First-principles data

samarium bismuth oxide SmBi3O6 (P2_1/c)
functional: r2SCAN
remark: 4f moments left out
magnetic moment: 0.00 Bohr magnetons per atom

lanthanum gold oxide La4Au2O (Fd-3m)
functional: r2SCAN+rVV10
average surface energy of the equilibrium crystal shape: 1.06 J/m2
flatness of the equilibrium crystal shape: 1
elongation of the Wulff polyhedron: 1
ECS sphericity: 0.99
5 nm particle formation energy: -1.163 eV/atom